| formula | space group | method | absorption of a small sphere in water (400 to 700 nm) [μm²/μm³] | absorption of a small sphere in water (700 to 1350 nm) [μm²/μm³] |
|---|---|---|---|---|
| ordered Mg3In0.5Ga0.5 | P4/mmm, #123 | r2SCAN | 7.7 | 1.9 |